Computed values

Crystal; Case; Method; Remark; ⁶⁷Zn quadrupole coupling C_Q (eQV_zz/h) [MHz]
non-crystalline InGaZnO4; "Zn atom (bonded to 4 O and 1 H; to 3 O without the defect; 2.02 Å from the defect) at an O vacancy holding one H (charge +1; as H on metal; the missing O was bonded to 1 Ga and 2 Zn; nearest metals Zn at 1.9 Å, Zn at 2.1 Å, Ga at 2.1 Å, Zn at 2.8 Å and In at 3.3 Å)"; LAK on r2SCAN geometries; "such values missed their lab check; a learned potential made the glass; includes a lasting rearrangement of the glass"; 18.2